Calculated properties

GaN(0001), with NH2 on three in four of the top Ga atoms and NH3 on the rest, etch step *Ga + *NH2 + HCl(g) → *Ga-Cl + NH3(g) (HCl turning NH2 into NH3), 1.05 nm² cell / r2SCAN+rVV10 (remark: the polar slab has an unscreened field; the saddle covers only a later part of the step; the saddle may be that of another motion) / interatomic Ga-Cl distance in the activated complex (bond made by the reaction): 3.88 angstrom / interatomic N-H distance in the activated complex (bond made by the reaction): 1.05 angstrom / Cl-H separation at the saddle point (bond broken in the reaction): 3.46 angstrom / N-Ga separation at the saddle point (bond broken in the reaction): 1.99 angstrom / lower bound on the imaginary-mode wavenumber of the transition state: 149 cm-1